Simulation summary

* grain-boundary S in fcc Cu (Σ13 symmetric tilt, plane (320), axis [001]), taking the place of copper atoms, 1.45 solute atoms per square nanometre: r²SCAN nearest-neighbour S–Cu spacing (minimum) 2.23 Å, q_Bader(S solute) -0.81 e, extra boundary-normal displacement of the grains compared with the clean boundary (positive = expansion) 0.01 Å